We ran r2SCAN meta-GGA on F6 Li1 Rb2 Sb1 (Fm3̄m, cubic) and found that its ¹²¹Sb quadrupole coupling constant is 0.00 mm/s.